O8 P1 Sb1 Sc2 (space group Cmmm, orthorhombic) by DFT-HSE06 → lattice parameter a 6.398 angstrom, unit cell dimension b 6.689 angstrom, c-axis length 5.943 angstrom, density 4.839 g/cm3, mean NN distance 1.825 angstrom, average distance d_avg from Sb to the 6 nearest atoms 1.998 angstrom
As1 Au2 Ba4 P1 (space group P2/m, monoclinic) by DFT-r2SCAN → lattice parameter a 8.108 angstrom, unit cell dimension b 4.761 angstrom, c-axis length 8.250 angstrom
Al5 As2 In1 Sb4 (space group P3m1, trigonal), Si incorporated on the Sb sublattice (Si_Sb) (site 3 of 4), 1 of 12 replaced by DFT-r2SCAN → lattice parameter a 4.253 angstrom, c-axis length 21.14 angstrom, mean dopant–neighbour distance over the 4 closest atoms 2.448 angstrom, relative change in mean atomic volume -1.681 %
La1 Pt1 Sn1 (space group P31m, trigonal), Al incorporated on the Sn sublattice (Al_Sn), 1 of 9 replaced by DFT-r2SCAN → lattice parameter a 7.659 angstrom, c-axis length 4.189 angstrom, mean dopant–neighbour distance over the 12 closest atoms 3.153 angstrom, relative change in mean atomic volume -0.987 %